delta-AuSn (P6_3/mmc) | Meep, on r2SCAN | wire-grid extinction ratio at 193 nm: 9.2 dB | wire-grid transmittance at 193 nm: 24 %
monoclinic Rb2GeSbS4I (P2_1) | Meep, on r2SCAN+rVV10 with the gap of HSE06 | wire-grid extinction ratio at 193 nm: 38.6 dB | wire-grid transmittance at 193 nm: 27 %
rhombohedral La3Mg2Sb3O14 (R-3m) | Meep, on r2SCAN with the gap of HSE06 | wire-grid extinction ratio at 193 nm: 10.6 dB | wire-grid transmittance at 193 nm: 52 %
BiCu2O4 (P2/m) | Meep, on r2SCAN+U with the gap of HSE06 | wire-grid extinction ratio at 193 nm: 24.5 dB | wire-grid transmittance at 193 nm: 33 %
trigonal Cd2Te3I2Br2 (P-3m1), gap: G0W0, wavelength: 193, period: 100, width: 30, height: 150 | Meep, on r2SCAN+D4 with the gap of G0W0@r2SCAN | wire-grid extinction ratio at 193 nm: 30.8 dB | wire-grid transmittance at 193 nm: 29 %
tetragonal zircon BiVO4 (I4_1/amd), gap: HSE06, wavelength: 193, period: 100, width: 30, height: 150 | Meep, on r2SCAN with the gap of HSE06 | wire-grid extinction ratio at 193 nm: 40.4 dB | wire-grid transmittance at 193 nm: 19 %
monoclinic K3Y2ScS6 (C2/m), gap: HSE06, wavelength: 193, period: 100, width: 30, height: 150 | an index that was given by hand (remark: with an index that was given by hand) | wire-grid extinction ratio at 193 nm: 62.9 dB | wire-grid transmittance at 193 nm: 28 % | film's refractive index n at 193 nm: 2.21 | film's extinction coefficient k at 193 nm: 1.18
Hg3As4O8 (P21/c) | Meep, on r2SCAN+rVV10 with the gap of HSE06 | wire-grid extinction ratio at 193 nm: 42.6 dB | wire-grid transmittance at 193 nm: 29 %